Calculated properties

1. initially bare Ni(100), after adsorbing 1.0 S per nm², 0.96 nm² cell: r2SCAN+rVV10 (remark: from a provisional projection) initial-state average ICOHP of the back bonds to Ni left unbroken, for surface Ni that gains 1 added S neighbours -1.15 eV, average back-bond ICOHP to Ni after surface modification (unbroken bonds, surface Ni with 1 added S) -1.02 eV